Computed values

wurtzite AlN (P63mc), Ga on Al's site next to Zn on Al's site, charge 0, spin 1/2, about Cs symmetry, nucleus: Al with 4 N at 1.87 to 1.90 Å, 1.9 Å from the atom with the most spin, mean of 2 alike by HSE06 -> ²⁷Al quadrupolar coupling constant 4.85 MHz, η_Q 0.47, Voronoi spin population of the atom -0.002 electrons, PAW-sphere s spin population of the atom -0.003 electrons, spin-up minus spin-down p occupation in the atom's PAW sphere -0.004 electrons, d contribution to the site's PAW-sphere spin magnetisation 0.003 electrons
amorphous oxide with a metal composition of In:Ga:Zn = 2:1:3, O atom (neighbours Ga at 1.86 Å (which has 4 O), Zn at 1.99 Å (4 O), Zn at 2.09 Å (4 O), In at 2.18 Å (6 O)), quenched sample no. 7, free of defects, convolved with a 1 eV broadening function, energies calibrated on the observed peak of ZnO by r²SCAN with a full core hole (remark: not checked against measurements; a learned potential made the glass) -> oxygen K-shell absorption cross-section σ at the spectrum's only peak 1.38 Mb
SiH3* on Cl-precovered Rh(211), 5.6 Cl nm⁻², surface cell area 1.07 nm² by RPBE//rev-vdW-DF2 (remark: the same calculation in rev-vdW-DF2 missed its lab check on clean surfaces; an adsorbed state may be short-lived; a bond is so stretched that an adsorbate may be little more than its pieces) -> adsorption energy difference from the bare surface (positive if weaker) 0.79 eV
beta-Ga2O3 (C2/m), Si on Ga's site next to Ti on Ga's site, charge +1, spin 1/2, on the Ga site with 4 O at a mean 1.84 Å and the Ga site with 6 O at a mean 2.00 Å, about Cs symmetry, nucleus: O with 2 Ga at 1.82 to 1.93 Å and 1 Ti at 2.00 Å, 2.0 Å from the atom with the most spin, mean of 2 alike by HSE06 -> isotropic ¹⁷O hyperfine constant A_iso 5.19 MHz, axial component of the ¹⁷O hyperfine tensor, (A∥ − A_iso)/2 -2.29 MHz, ¹⁷O nuclear quadrupole coupling e²Qq/h -3.96 MHz, η_Q 0.85, Voronoi spin population of the atom 0.019 electrons, PAW-sphere s spin population of the atom -0.001 electrons
amorphous GaZnO_x (Ga/Zn = 1/1), Ga atom (bonded to 4 O at 1.81 to 1.89 Å) (the higher in coupling of 2 such), defect-free, melt-quenched sample 6 by HSE06 on r²SCAN geometries (remark: such values missed their lab check; a learned potential made the glass) -> C_Q(⁷¹Ga) -16.8 MHz
α-Al2O3 (R-3c), Ga on Al's site next to interstitial Cu, charge 0, spin 1/2, about C3 symmetry, nucleus: Cu with 1 Ga at 2.10 Å, 6 O at 2.12 to 2.17 Å and 1 Al at 2.28 Å, part of the defect, 2.1 Å from the atom with the most spin by PBEsol on HSE06 geometries (remark: transition-metal guests' couplings missed their lab check; this charge is never the stable one; the orbital term is left out, and may be large) -> anisotropic part (A∥ − A_iso)/2 of the ⁶³Cu hyperfine interaction 66.3 MHz
3C-SiC (F-43m), Fe on Si's site, net spin 4 μB at charge 0 and 5 μB at charge -1 by HSE06 + one-dimensional multiphonon theory (remark: from an extrapolated curve; other routes probably dominate; such values missed their lab check badly, and real capture can be far faster) -> direct non-radiative multiphonon capture cross-section for holes at 300 K, defect initially in charge state -1 2.3e-16 cm², direct non-radiative multiphonon capture cross-section for holes at 150 K, defect initially in charge state -1 3.6e-16 cm², direct non-radiative multiphonon capture cross-section for holes at 450 K, defect initially in charge state -1 2.4e-16 cm², C_p (300 K, direct multiphonon capture, defect charge q = -1 before capture) 2.1e-09 cm³/s, thermal activation energy of σ_p near 300 K, hole capture by the defect in charge state -1 -0.01 eV
Ta2AlC (P63/mmc), In migration by the interstitial mechanism by r²SCAN -> In magnetic moment at the saddle point 0 μB, relaxation volume at the saddle point 17.5 Å3, d_min(In-Ta) at the TS 2.90 Å, d_min(In-Al) at the TS 2.92 Å
Cu2Al3 (No. 164), Cl at a vacancy of Cu near Cu on Al's site, replacing one 1a Al atom by LAK + defect scattering theory (remark: not checked against measurements) -> orientationally averaged specific residual resistivity (dilute limit) 35.4 μΩ cm per at.%
Si–O bond-breaking reaction of HF with the zirconium silicate cluster SiF3-OZr(OH)3 in water, 3 additional explicit H₂O, etchant at 1 mol L⁻¹, associative reaction path by r²SCAN-D4/SMD//B3LYP-D4 (remark: this method missed its lab check; includes the metal's uptake of water; the metal may hold too few waters; forms with a further bridge, which can be much lower, were left out) -> Gibbs free energy of the third intermediate (adduct) relative to the separated reactants at 25 °C -52.8 kJ mol⁻¹, free energy ΔG of the fourth reaction intermediate referenced to infinitely separated reactants (adduct, 25 °C) -49.1 kJ mol⁻¹, relative free energy ΔG of the Si–O bond-breaking transition state TS5 at 25 °C (separated reactants taken as zero) -27.4 kJ mol⁻¹, relative free energy of the product complex (PC) at 25 °C, with the sum of the isolated reactants set to zero -48.0 kJ mol⁻¹
the fourth transition state in the aqueous cleavage of the Zr-O bond of ZrF3-OZr(OH)3 (a cluster model of ZrO2) by H2O2 (keeping its O-O bond), 3 further explicit waters, etchant at 1 mol/L, a path on which the metal first binds the new group; at this point: Zr-O breaks by ωB97M-V/SMD//B3LYP-D4 -> Wiberg index of the scissile Zr–O bond to the leaving group 0.09, q_IAO(central Zr) 1.85 e, IAO partial charge of the leaving oxygen atom -0.82 e
amorphous InGaO_x (In/Ga = 2/1), In atom (bonded to 6 O; to 5 O without the defect; 2.61 Å from the defect) at an O vacancy holding two H (charge +2; as one H on metal and a hydroxyl; the missing O was bonded to 2 In and 2 Ga; nearest metals Ga at 1.8 Å, Ga at 1.9 Å, In at 2.7 Å, In at 3.2 Å and Ga at 3.5 Å) by LAK on r²SCAN geometries (remark: such values missed their lab check, which had only other elements; a learned potential made the glass; includes a lasting rearrangement of the glass) -> ¹¹⁵In NMR quadrupolar coupling parameter C_Q 185 MHz
the reaction (CH3)2NNH2* → N(CH3)2* + NH2* on Ru(0001) precovered with 4.9 C2H5 per nm², 1.02 nm² cell by harmonic transition-state theory on r²SCAN+rVV10//rev-vdW-DF2 (remark: the same calculation in rev-vdW-DF2 missed its lab check on clean surfaces' barriers; the layer has a lower arrangement that the search missed; the barrier may be too high, as the path starts above the reactants' lowest state; the search may have missed a lower arrangement of the layer; may be too fast, as any rise to the separated fragments isn't counted) -> 200 °C forward rate constant, log10(k/s⁻¹) 3.8, 300 °C forward rate constant, log10(k/s⁻¹) 5.2, 400 °C forward rate constant, log10(k/s⁻¹) 6.3
bare TiN(100), surface Ti atom (bonded to 5 N, and to O of the adsorbate; 0.2 Å above the adsorbate-free surface's top heavy atom) beside intact adsorbed HCHO, coverage 0.86 per nm² by RPBE ΔSCF on r²SCAN+rVV10 geometries (remark: its lab check passed, but had no case like this; its calibration, in a metal, may not carry over) -> binding energy of the Ti 2p3/2 photoemission line (zero at the Fermi level, calibrated using one measured line) 455.40 eV
defect complex of Mg_In and H near the interface of amorphous Al2O3 on amorphous In3GaZn2O8, at a depth of 2.4 Å in amorphous In3GaZn2O8 from interface 1 by TASK (remark: one site in one model; one charge is only metastable; the glass itself may hold the carrier; involves a charge at which the stack's own anions bond to each other; the same calculation in HSE06 missed its lab check) -> E(+2/0) − E_V, with E_V of amorphous In3GaZn2O8 -0.24 eV
short-circuited Mo(110)/Hf0.5Zr0.5O2(001)/Mo(110) capacitor with a polar Pca2_1 film, 8 cation planes thick, ordered alloy, bcc Mo strained to fit the film, abrupt single-domain model, polarization counted from cubic fluorite, with 1/6 O added for each outermost cation at its top interface, at the top electrode by TASK on r²SCAN+rVV10 geometries (remark: the same calculation in r2SCAN+rVV10 missed its lab check; includes any change in the interface's bonding) -> switching-induced shift of the electron injection barrier (P away from minus toward the electrode) -0.23 eV
monoclinic hafnium oxide, Ti_{Hf}–V_{O}, O site in a shell of 3 Hf, mean radius 2.08 Å, charge states 0 and -1 with net moments of 2 μB and 1 μB respectively, the -1 state being metastable by HSE06 (remark: the host also self-traps holes; such values missed their lab check) -> emission linewidth at 0 K for hole capture by the -1 charge state 0.49 eV
InGaZnO4 (amorphous, quench rate = 3 K/ps), Zn atom (with a share of the trapped electrons; neighbours O at 2.00, 2.05 and 2.08 Å; nearest metal Ga at 2.42 Å; 2.46 Å from the defect) at interstitial H (charge -1; as a hydroxyl; nearest metals Zn at 2.5 Å, In at 2.6 Å, In at 2.7 Å, In at 2.7 Å and In at 2.7 Å) by LAK ΔSCF on r²SCAN geometries (remark: not checked against measurements; a learned potential made the glass; metals trap two of the electrons, and in HSE06 such forms are almost never as stable as charge +1; includes a lasting rearrangement of the glass; without the cell's charged background, about 0.2 eV higher per unit of positive charge) -> Zn 2p core-level shift (CLS) from the mean Zn binding energy in the pristine film -0.25 eV
the reaction CHCHCHC* → C2H2* + CHC* on Si/Ti-terminated C54-TiSi2(131) (axes a < b < c) by r²SCAN+rVV10//rev-vdW-DF2 (remark: not checked against measurements) -> reaction energy at infinite separation of the adsorbed species 0.51 eV
WO3 glass, one Ar atom, closest guest–host pair Ar···O at 2.99 Å, in one cell's bottleneck centred 2.92 Å from the nearest atom of the glass without the guest by PBE0-D3(BJ) on r²SCAN+rVV10 geometries (remark: not checked against measurements; a learned potential made the glass; its cells are open ones, with large voids) -> activation energy of permeability (peak of the lowest-barrier path across the glass, gas-phase reference) -0.04 eV, bottleneck energy of the easiest diffusion path through the glass, relative to the most stable site 0.19 eV
a single Hf adatom at a B step (with a triangular microfacet) of Al(111) by transition-state theory on RPBE with r²SCAN+rVV10's prefactor (remark: the same calculation in r2SCAN+rVV10 missed its lab check on barriers; the adatom is metastable, as it's lower once it enters or rearranges the surface) -> intralayer hop rate per path on the terrace, 25 °C 2.6e+09 s⁻¹, intralayer hop rate per path on the terrace, 100 °C 9.7e+09 s⁻¹, intralayer hop rate per path on the terrace, 250 °C 4.4e+10 s⁻¹
free-standing monolayer h-BN with a four-atom hole (one N and its three neighbours) whose 6 rim atoms each carry one H, plus one adsorbed Ir atom, at the first-order saddle point of the penetration path by r²SCAN+rVV10 -> atom-to-midplane distance of the sheet 1.39 Å, net Bader charge of Ir -0.06 e
SnO2 glass, reaction Sn-O + H2 → Sn-H + H-O of one molecule with one Sn-O bond, at one 1.93 Å bond picked for a low transition state and for a low product, with the attacked Sn bonded to 5 O, and the leaving O to 2 Sn at an angle of 128° to the bond, in the product by r²SCAN+rVV10 (remark: a learned potential made the glass; reducing the cations instead may be far more favourable; the attacked bond doesn't fully break) -> Sn–O distance (attacked atom to leaving atom) 2.10 Å, d(Sn–H) between the attacked atom and the attacking atom from the molecule 1.75 Å, r(attacking H···transferred H) 2.74 Å, distance between the leaving-group oxygen and the transferring hydrogen 0.98 Å
I41/amd TiO2 (anatase) as a freestanding (101) slab 6 cation layers thick, 2×1 cell, bare, 1 Ca_Ti + 1 V_O per 39 Å² cell, dopants in the second cation layer by LDA on r²SCAN+rVV10 geometries (remark: the same calculation in r2SCAN+rVV10 missed its lab check) -> segregation energy of Ca from the film's middle, negative if favorable -0.084 eV per Ca
amorphous InZnO_x (In/Zn = 1/5), Zn atom (with a share of the trapped electrons; neighbours O at 1.95 and 1.97 Å; nearest metal Zn at 2.36 Å; 2.09 Å from the defect) at an O vacancy (charge 0; the missing O was bonded to 1 In and 3 Zn; nearest metals Zn at 1.6 Å, Zn at 2.1 Å, Zn at 2.3 Å, In at 2.6 Å and Zn at 3.3 Å) by HSE06 on r²SCAN geometries (remark: such values missed their lab check; a learned potential made the glass) -> QCC C_Q for Zn-67 43.3 MHz, asymmetry parameter η of the electric field gradient tensor 0.27
tantalum (Ta) (No. 229), interstitial Rh (Rh_{i}) diffusion by PBEsol on r²SCAN geometries (remark: the same calculation in r2SCAN missed its lab check) -> E_saddle,max − E_sub 4.43 eV
zinc blende gallium arsenide (No. 216), N_{As}–H_{i}, charge 0, C3v symmetry, local vibrational mode: the 4th highest of 4 by r²SCAN -> proportion of the vibrational mode's kinetic energy localised on the nitrogen of the defect 0.83, proportion of the vibrational mode's kinetic energy localised on the hydrogen of the defect 0.06, fraction of the mode's kinetic energy on a Ga atom 2.05 Å from the defect's N atom (largest fraction among 3 such atoms) 0.03, fraction of the mode's kinetic energy on a Ga atom 2.05 Å from the defect's N atom (2nd largest fraction among 3 such atoms) 0.03, 3rd largest fractional contribution to the mode kinetic energy among the 3 Ga neighbors 2.05 Å away from the N of the defect 0.03, tilt of the defect N atom's oscillation direction away from ⟨111⟩ 0 °
hydroxylated α-cristobalite SiO2(101) with 4.9 single silanols per nm², reaction O-Co(iPr-amd)* + H2S → O-Co(SH)* + HiPr-amd (co-reactant's ligand exchange; following O-H* + Co(iPr-amd)2 → O-Co(iPr-amd)* + HiPr-amd; the grafted Co is bonded to one O and one OH of the surface; iPr-amd = N,N'-diisopropylacetamidinato), 1.63 nm² surface cell by transition-state theory on ωB97M-V//r²SCAN+rVV10 (remark: r2SCAN+rVV10 missed its lab check on barriers; the products lie above the transition state; the reference surface isn't in its lowest form; the reference surface relaxed to a lower form) -> lg(k/s⁻¹), adsorbed state → TS, at 300 °C 10.4, lg(k/s⁻¹), adsorbed state → TS, at 400 °C 10.6
calcium fluoride (CaF2) (No. 225), Na_{Ca}–V_{F}, energetically preferred configuration in each charge state by HSE06 (remark: not checked against measurements) -> ΔE^f (q = 0, hydrostatic, ΔV/V_0 = -1.5%) -3 meV, ΔE^f (q = 0, hydrostatic, ΔV/V_0 = +1.5%) -4 meV, strain-induced change in formation energy of the defect in charge state 0, most favourable orientation, (001) biaxial strain of -2% -35 meV, strain-induced change in formation energy of the defect in charge state 0, most favourable orientation, (001) biaxial strain of +2% -35 meV, ΔE_form (-1% strain, uniaxial stress ∥ [110], q = 0, most stable orientation) -4 meV, ΔE_form (+1% strain, uniaxial stress ∥ [110], q = 0, most stable orientation) -4 meV
hydroxylated anatase TiO2(001) surface (4.7 terminal OH/nm²), Si atom (bonded to 4 F, and to O of the surface) of intact adsorbed SiF4, adsorbed at a surface density of 0.78 × 10¹⁴ per cm² by r²SCAN+rVV10 (remark: the real surface's full reconstruction is left out) -> shortest Si–F bond length 1.57 Å, longest Si–F bond length 1.74 Å, bond length between adsorbate Si and surface O 1.66 Å, height along the surface normal, measured from the adsorbate-free slab's topmost heavy atom 0.6 Å
the aqueous cleavage of the Si-H bond of Si(OSiH3)(SiH3)2-H (a cluster model of silicon's native oxide) by HF with H3O⁺, 3 further explicit waters, etchant at 1 mol/L, its parts already together, associative path by r²SCAN-D4/SMD//B3LYP-D4 (remark: this method missed its lab check) -> relative free energy of the product complex (PC) at 25 °C, with the sum of the isolated reactants set to zero -56.5 kJ mol⁻¹
hexagonal La2O3 (P-3m1), N on O's site next to a vacancy of La, charge +2, at a 4-fold site of O, C1 symmetry, local vibrational mode: the 2nd highest of 3, mainly a stretch of O-N by RPBE at r²SCAN's lattice (remark: its lab check passed, but had no case like this) -> vibrational frequency in the harmonic approximation 1142 cm⁻¹